amorphous InGaZnO4 cooled from the melt at 3 K/ps, O atom (bonded to 2 In and 3 Zn; to 2 In and 2 Zn without the defect; 2.66 Å from the defect) at an O vacancy holding one H (charge -1; as H on metal; the missing O was bonded to 1 In, 1 Ga and 2 Zn; nearest metals Zn at 1.6 Å, Zn at 1.9 Å, Ga at 2.2 Å, In at 2.6 Å and Ga at 3.0 Å) / r2SCAN (remark: such values missed their lab check; a learned potential made the glass; metals trap two of the electrons, and in HSE06 such forms are almost never as stable as charge +1; the sign means little, as η is near 1) / C_Q (e²qQ/h) of ¹⁷O -1.55 MHz / asymmetry parameter η of the electric field gradient tensor 0.94